In$_{0.625}$Ga$_{0.375}$P/In$_{0.0625}$Ga$_{0.9375}$As, coherently strained to (001)-oriented In$_{0.625}$Ga$_{0.375}$P | HSE06 + spin-orbit coupling | ΔE$_{c}$ (second layer relative to the first layer): -0.157 eV | ΔE$_{v}$ (first layer relative to the second layer): -0.475 eV | computed energy gap of the first layer: 1.71 eV | computed energy gap of the second layer: 1.08 eV